r²SCAN run on hexagonal Ca₄CuP₃ [P6₃/mmc] finished: EFG Vzz (Cu) = 5.92 ×10²¹ V/m², Cu-site field-gradient asymmetry parameter = 0.00, abs(CQ) for Cu = 31.5 MHz, highest nuclear quadrupole resonance frequency of copper = 15.7 MHz
r2SCAN+rVV10 run on Tl2CdSiSe4 [I-42m] finished: EFG Vzz (Tl) = -9.04 ×10²¹ V/m², Tl-site field-gradient asymmetry parameter = 0.29, EFG Vzz (Cd) = -6.77 ×10²¹ V/m², Cd-site field-gradient asymmetry parameter = 0.00, EFG Vzz (Si) = -0.144 ×10²¹ V/m², Si-site field-gradient asymmetry parameter = 0.00
r²SCAN run on orthorhombic YZr₅Si₅O₂₀(PO₄) [C222] finished: EFG Vzz (Y) = 6.02 ×10²¹ V/m², Y-site field-gradient asymmetry parameter = 0.53, EFG Vzz (P) = -0.26 ×10²¹ V/m², P-site field-gradient asymmetry parameter = 0.89
r²SCAN run on triclinic RuV₃S₆ [P1̄] finished: EFG Vzz (Ru) = 5.10 ×10²¹ V/m², Ru-site field-gradient asymmetry parameter = 0.20, abs(CQ) for Ru = 56.8 MHz, highest nuclear quadrupole resonance frequency of ruthenium = 16.9 MHz
r²SCAN run on triclinic Fe₂Co₅ [P1̄] finished: EFG Vzz (Fe) = -1.22 ×10²¹ V/m², Fe-site field-gradient asymmetry parameter = 0.93
r2SCAN+rVV10 run on trigonal AlSiAsSe [P3m1] finished: EFG Vzz (As) = -10.7 ×10²¹ V/m², As-site field-gradient asymmetry parameter = 0.00, abs(CQ) for As = 80.1 MHz, highest nuclear quadrupole resonance frequency of arsenic = 40.0 MHz, EFG Vzz (Se) = -7.22 ×10²¹ V/m², Se-site field-gradient asymmetry parameter = 0.00
r²SCAN run on Sr3Ca2Ag4 [C2/m] finished: EFG Vzz (Ca) = 3.78 ×10²¹ V/m², Ca-site field-gradient asymmetry parameter = 0.14, abs(CQ) for Ca = 3.73 MHz, highest nuclear quadrupole resonance frequency of calcium = 0.797 MHz
r²SCAN run on Zr4InSn [P4/mcc] finished: EFG Vzz (Zr) = 5.01 ×10²¹ V/m², Zr-site field-gradient asymmetry parameter = 0.59, abs(CQ) for Zr = 21.3 MHz, highest nuclear quadrupole resonance frequency of zirconium = 6.03 MHz, EFG Vzz (In) = 10.6 ×10²¹ V/m², In-site field-gradient asymmetry parameter = 0.00